Q: What does RPBE on r²SCAN geometries give for vacancy-mediated migration of Si in Al3 Sc1 (Pm-3m) (on Al's site, paired with a vacancy of Al) (remark: not checked against measurements; activation energies built on it missed their lab check)?
A: The migration barrier (in all three dimensions) is 1.02 eV and the top of the highest hop in which the guest moves (above the lowest guest-vacancy pair) is 0.93 eV.

Q: What does LAK ΔSCF on r²SCAN geometries give for an Al atom (bonded to 8 Ti at 2.85 to 3.13 Å and 1 Hf at 3.30 Å; 1.7 Å from the defect's centre; in the electrode's outer plane) at an O vacancy (1.8 Å into the amorphous HfO2 from the electrode's outer plane) in a stack of amorphous HfO2 between Ti3AlC(001) electrodes (remark: atoms' shifts narrowly missed their lab check; one small model of the interface; the stack's own moments are left out; the frozen core made Al's shifts 12% off in test molecules)?
A: The core-level Al 2p binding-energy shift (relative to the same atom without the defect) is -0.39 eV.

Q: What does rev-vdW-DF2 give for Ru in place of one Si atom 2.5 Å below the Si-terminated tetragonal WSi2(112) surface?
A: The height of Ru above the clean surface's top atoms is -2.27 Å, the displacement of Ru from the lattice site is 0.27 Å, the distance from Ru to the nearest Si is 2.48 Å, the distance from Ru to the nearest W is 2.49 Å, the Bader charge of Ru is -0.54 e and the largest displacement of a host atom is 0.51 Å.

Q: What does r²SCAN+rVV10 give for the short-circuited Ti/wz-Ga0.67Sc0.33N/Ti heterostructure with all layers (0001)-oriented (8 cation planes thick, ordered alloy with zigzag chains of the rarer cation, hcp Ti strained to fit the film, single domain, planes counted from the interface that the polarization points away from) (remark: not checked against measurements; an electrode reconstructed; an interface reacted)?
A: The out-of-plane polar cation-anion offset in cation plane 7 is 0.66 Å and the out-of-plane polar cation-anion offset in cation plane 8 is -0.07 Å.

Task: estimate the HSE result for an extra hydrogen atom in an interstitial position near the boundary between HfO2/SiO2 and the (001) face of Si0.75Ge0.25 strained to match silicon (0.7 Å into the amorphous SiO2 from interface 4, the lower (001) face of Si0.75Ge0.25 against SiO2, bonded to 1 O at charge +1, bonded to 1 Si at charge -1, Fermi level at the VBM of Si0.75Ge0.25, against H2 molecules) (remark: one site in one model; the defect moves or rebonds away from this site; not checked against measurements).
Answer: formation energy (charge 0) 1.39 eV

Q: What does HSE give for As on C's site in 3C-SiC (F-43m) (charge +1)?
A: The distance from As to Si (the 4 nearest Si) is 2.18 Å and the stretching force constant between As and Si (the 4 nearest Si) is 16.2 eV/Å².

Q: What does transition-state theory on rev-vdW-DF2//r²SCAN+rVV10 give for the reaction C5H13O2Si* + H2 → C5H14O2Si + H* at a full inhibitor layer of trimethoxy(propyl)silane (bound by Si(nPr)(OMe)3 → SiC5H13O2* + CH3O*; 1.7 per nm²) on TiN(100) (clean surface) (1.78 nm² cell, gas at 10 Pa) (remark: r2SCAN+rVV10 missed its lab check on layers' densities and losses; a higher saddle may lie on the way)?
A: The log10 of the reaction probability per collision (250 °C) is -16.1.

Q: What does B3LYP-D4/C-PCM give for the intermediate in the aqueous cleavage of the Si-N bond of Si(NHSiH3)3-NH2 (a cluster model of silicon nitride) by water (helped by F⁻) (3 further explicit waters, etchant at 1 mol/L, associative path; at this point: adduct)?
A: The Si-N distance (bond to the leaving group) is 2.153 Å, the Si-O distance (new bond) is 1.680 Å and the angle between the new bond and the bond to the leaving group is 85 degrees.

Q: What does optB88-vdW//rev-vdW-DF2 give for the surface reaction cyclo[C(CH2CH3)(SiH)CHCHCHCH](ads) → EtCp(ads) + SiH(ads) on Ru/Si-terminated RuSi(110) (CsCl structure) (remark: the same calculation in rev-vdW-DF2 missed its lab check)?
A: The activation barrier from the adsorbed reactant is 0.64 eV.

Q: What does HSE06 on r²SCAN+rVV10 geometries give for layered hexagonal AlN doped with 33.3 cat% Gd, held flat (clamped to the wurtzite phase's (0001) plane at -1% biaxial strain, one quasi-random Al32Gd16N48 cell) (remark: not checked against measurements; 4f levels left out)?
A: The highest filled level relative to the wurtzite film's (aligned at the anions) is 0.41 eV and the lowest empty level relative to the wurtzite film's (aligned at the anions) is -0.42 eV.

Q: What does r²SCAN with HSE06 band edges give for Si on Hf's site in HfZrO4 (P-1) (an ordered alloy, in the growth that favours it most, with chemical potentials relative to the elements of -7.11 eV for Si and -9.21 eV for Hf) (remark: not checked against measurements)?
A: The formation energy with Fermi level in mid gap is 2.69 eV.

Task: estimate the RPBE ΔSCF on r²SCAN+rVV10 geometries result for an F atom (in F3S; bonded to S; F-S 1.63 Å) of reacted SF6 (split into F3S (on O) and 3 × F (on Mo)) on p(2×1)-O/Mo(110) (0.5 ML, threefold hollow) (coverage 0.89 per nm²) (remark: not checked against measurements; other products may be lower).
Answer: core-level F 1s binding-energy shift (relative to F bonded to S in gaseous SF6, after adding the adsorbate-free surface's work function) -3.47 eV

Task: estimate the r²SCAN ΔSCF result for an O atom (of a hydroxyl; neighbours Ga at 1.93 Å (which has 5 O), In at 2.08 Å (6 O); H at 0.979 Å; 0.98 Å from the defect) at interstitial H (charge -1; as a hydroxyl; nearest metals Ga at 2.4 Å, In at 2.7 Å, In at 2.9 Å, Zn at 2.9 Å and In at 3.1 Å) in In-Ga-Zn oxide (amorphous, 2:1:1 metal atomic ratio) (remark: a learned potential made the glass; the structure isn't a minimum in HSE06; it may ionize in a larger cell; metals trap two of the electrons, and in HSE06 such forms are almost never as stable as charge +1; includes a lasting rearrangement of the glass; without the cell's charged background, about 0.2 eV higher per unit of positive charge).
Answer: core-level O 1s binding-energy shift (relative to its element's mean in the defect-free film) 1.19 eV

Q: What does r²SCAN-D4//PBE0-D3(BJ) give for the gas-phase reaction [ZnI2]2 → 2 ZnI2 (remark: not checked against measurements)?
A: The dissociation enthalpy at 298 K is 80.3 kJ/mol.

Q: What does detailed balance with unit sticking on rev-vdW-DF2 give for O2 on the Co/Si-terminated (100) surface of CoSi (remark: this method missed its lab check on binding energies; some starts fell apart, so it may be short-lived)?
A: The log10 of the desorption rate constant in s⁻¹ (200 °C) is -7.6, the log10 of the desorption rate constant in s⁻¹ (300 °C) is -3.4 and the log10 of the desorption rate constant in s⁻¹ (400 °C) is -0.5.

Task: estimate the optB88-vdW//rev-vdW-DF2 result for AlI* + H* → HI* + Al* on Al3Ti(110) (Al termination) (remark: the same calculation in rev-vdW-DF2 missed its lab check; only an estimate, as no saddle converged).
Answer: activation barrier from the separately adsorbed reactants 2.00 eV

Task: estimate the PBE0-D3(BJ)//ωB97X-D3(BJ) result for gaseous IrF5 (remark: the singlet is spin-contaminated, so the true gap may be twice this; a ground state's spin is unsure; strong spin-orbit coupling is left out).
Answer: energy of the singlet relative to the triplet 26.7 kJ/mol

Task: estimate the r²SCAN + a wind-force scattering model result for a single Si self-diffusion hop by the vacancy mechanism in Ca1 Si2 (R-3m) (3.87 Å jump with fractional vector 0, 1, 0, from the 6c Si site whose nearest neighbor is Si at 2.43 Å to an equivalent one) (remark: this method missed its lab check; the scattering model may not suit this case; may be far off, as the crystal has few carriers; the jump passes through an intermediate minimum).
Answer: electron-wind coefficient K, the wind's effective charge times the resistivity (negative if pushed along the electron flow) (current along the jump) -231 μΩ cm

Task: estimate the LAK on r²SCAN geometries result for an In atom (bonded to 5 O at 2.08 to 2.31 Å) in amorphous In-Ga-Zn oxide (In:Ga:Zn = 1:1:4) (defect-free, quenched sample 2) (remark: such values missed their lab check, which had only other elements; a learned potential made the glass).
Answer: quadrupole coupling C_Q of ¹¹⁵In -208 MHz

Q: What does RPBE give for Al_Fe in α-Fe (remark: this method missed its lab check)?
A: The change in formation energy at a hydrostatic volume change of -1.5% is 63 meV, the change in formation energy at a hydrostatic volume change of +1.5% is -69 meV, the change in formation energy at -2% biaxial strain in the (110) plane is 97 meV, the change in formation energy at +2% biaxial strain in the (110) plane is -95 meV, the change in formation energy at -1% strain under uniaxial stress along [100] is 11 meV and the change in formation energy at +1% strain under uniaxial stress along [100] is -15 meV.

Task: estimate the r²SCAN with HSE06 band edges result for Gd_Zr in t-ZrO2 (in the growth that favours it most, with chemical potentials relative to the elements of -7.97 eV for Gd and -8.96 eV for Zr) (remark: the guest's 4f shell is frozen; not checked against measurements).
Answer: formation energy with Fermi level at valence band top (charge -1) 2.85 eV and formation energy with Fermi level in mid gap 0.00 eV

Q: What does rev-vdW-DF2 give for CH3CH2CH2 adsorbed on the (100) facet of RuAl with Al as the terminating layer?
A: The net Bader charge on the adsorbate is -0.81 e, the work function change on adsorption (one adsorbate per 1.07 nm²) is 0.27 eV and the highest harmonic wavenumber of the adsorbate is 2995 cm-1.

Q: What does rev-vdW-DF2 give for TiBr2* -> TiBr* + Br* on γ-TiAl(110) with Al termination (remark: this method puts whole depositions too far uphill)?
A: The reaction energy (each species adsorbed separately) is 0.72 eV.

Q: What does RPBE + Boltzmann transport give for Cu2 Ga1 Sr1 (R-3m) (remark: the same calculation in r2SCAN missed its lab check)?
A: The electron mean free path at 295 K, as ρλ over the phonon-limited resistivity (along a) is 7.75 nm, the electron mean free path at 295 K, as ρλ over the phonon-limited resistivity (along c) is 4.44 nm, the current-weighted electron mean free path at 295 K (along a) is 8.30 nm and the current-weighted electron mean free path at 295 K (along c) is 6.01 nm.

Q: What does r²SCAN+rVV10 give for a shorted capacitor of wurtzite Al0.75Sc0.25N (0001) between Co(0001) electrodes (8 cation planes thick, ordered alloy with zigzag chains of the rarer cation, hcp Co strained to fit the film, abrupt single-domain model, planes counted from the interface that the polarization points away from) (remark: not checked against measurements; an electrode reconstructed)?
A: The mean cation Bader charge in cation plane 7 is 2.26 e and the mean cation Bader charge in cation plane 8 is 2.15 e.

Q: What does r²SCAN + Landauer transport give for the fcc Ir(111) / 2 atomic planes of hcp Ti(0001) / fcc Ir(111) junction (listed from the bottom up, matched at 16:13:16 surface cells, strained by up to 1.8%, each crystal's close-packed rows turned from the last one's by 14° then 14°, the two leads aligned) (remark: this method missed its lab check on sharp joins of pure metals; an idealized interface; a layer is distorted or partly rebuilt; a lower structure may exist)?
A: The specific resistance of one spin channel alone (spin up) is 3.77 fΩ m² and the specific resistance of one spin channel alone (spin down) is 3.71 fΩ m².

Q: What does PBE0-D3(BJ) on r²SCAN+rVV10 geometries give for the reaction Si-H + HF → Si-F + H2 of one molecule with one Si-H bond in hydrogenated amorphous silicon, with 10% H (modelled as H12Si108) (at one 1.5 Å bond picked as typical, with the attacked Si bonded to H at 1.50, Si at 2.35, Si at 2.36 and Si at 2.36 Å, and the leaving H to 1 Si) (remark: barely checked against measurements; a learned potential made the glass; probably about 0.2 eV too low, to judge by coupled cluster on molecules)?
A: The activation barrier (from the molecule's lowest state beside the bond) is 1.66 eV.

Task: estimate the r²SCAN-D4//PBE0-D3(BJ) result for the gas-phase reaction AlCl3 + HF → AlFCl2 + HCl (remark: not checked against measurements; the saddle lies below the separated products; the reactants first form a complex; the barrier from the reactants' complex may be much higher).
Answer: activation enthalpy at 298 K (one step, from separated reactants) -56.7 kJ/mol

Task: estimate the r²SCAN+rVV10 result for Zn adatom on freestanding h-BN monolayer with a one-ring, six-atom pore, 6 rim atoms each bonded to one H (remark: not checked against measurements).
Answer: barrier to pass through the sheet from where it lands 1.47 eV

Task: estimate the ωB97M(2)//PBE0-D3(BJ) result for the gas-phase reaction Hf(iBu)Cl3 → HfHCl3 + Me2C=CH2 (remark: not checked against measurements).
Answer: reaction enthalpy at 298 K 126.2 kJ/mol

Q: What does optB88-vdW//rev-vdW-DF2 give for Mo(CO)3 adsorbed on tetragonal MoSi2(110) with mixed Mo/Si termination (remark: the same calculation in rev-vdW-DF2 missed its lab check)?
A: The formation energy (against Mo(s), CH4(g), H2O(g) and H2(g)) is 3.95 eV.

Q: What does r²SCAN ΔSCF on r²SCAN+rVV10 geometries give for a C atom (bonded to O and 2 C, and to O of the surface) of intact adsorbed hexafluoroacetylacetone (enol) on bare (-111) surface of monoclinic HfO2 (coverage 0.76 per nm²) (remark: not checked against measurements; at best metastable, as a reacted form is lower)?
A: The core-level C 1s binding-energy shift (relative to C bonded to O and 2 C in gaseous Hhfac, 1.31, 1.36 and 1.52 Å from its heavy neighbours) is -0.09 eV, the initial-state part of the C 1s shift (relative to C bonded to O and 2 C in gaseous Hhfac, 1.31, 1.36 and 1.52 Å from its heavy neighbours) is 0.93 eV and the final-state (screening) part of the C 1s shift (relative to C bonded to O and 2 C in gaseous Hhfac, 1.31, 1.36 and 1.52 Å from its heavy neighbours) is -1.02 eV.